Calculated properties

## CuAg2Mo2 (space group I4mm)
DFT (LDA) results
N(E) within ~0.2 eV of EF: 0.701 states/eV per atom